Simulation summary

One H2 molecule in amorphous Hf2Si2O5N2 (at one cell's lowest site, centred 2.5 Å from the nearest atom of the undisturbed glass, closest contact H to O 2.47 Å, at rest) was studied in r²SCAN+rVV10 (remark: a learned potential made the glass), where its total Bader charge of the molecule equals -0.01 e, its molecular bond length equals 0.746 angstrom, its maximum atomic displacement of the glass equals 0.12 angstrom and its strain energy E_strain of the host glass equals 0.03 eV.
One H2O molecule in Nb₂O₅ (amorphous) (at one cell's lowest site, centred 2.54 Å from the nearest atom of the undisturbed glass, closest contact H to O 1.55 Å, at rest) was studied in r²SCAN+rVV10 (remark: a learned potential made the glass; for the intact gas, which may also react with the glass), where its total Bader charge of the molecule equals 0.06 e, its maximum intramolecular bond length d_max equals 1.017 angstrom, its maximum atomic displacement of the glass equals 0.28 angstrom and its strain energy E_strain of the host glass equals 0.48 eV.
One H2 molecule in LaAlO₃ (amorphous) (at one cell's bottleneck, centred 1.73 Å from the nearest atom of the undisturbed glass, closest contact H to O 1.53 Å, at the transition state) was studied in r²SCAN+rVV10 (remark: a learned potential made the glass; bonds of the glass change; for the intact gas, which may also react with the glass; the gas reacts beyond the saddle), where its total Bader charge of the molecule equals -0.09 e, its molecular bond length equals 0.800 angstrom, its maximum atomic displacement of the glass equals 0.84 angstrom, its strain energy E_strain of the host glass equals 0.56 eV and its strain energy not recovered on removing the gas equals 0.04 eV.
One triplet O2 molecule in amorphous TiSi2O6 (at one cell's bottleneck, in a ring of 3 Ti, 4 Si and 7 O atoms, centred 1.98 Å from the nearest atom of the undisturbed glass, closest contact O to O 2.39 Å, at the transition state) was studied in r²SCAN+rVV10 (remark: a learned potential made the glass; the search can miss sites where the gas takes an electron or reacts), where its total Bader charge of the molecule equals -0.02 e, its fraction of the free-molecule spin retained on the molecule equals 0.98, its molecular bond length equals 1.224 angstrom, its maximum atomic displacement of the glass equals 0.42 angstrom and its strain energy E_strain of the host glass equals 0.32 eV.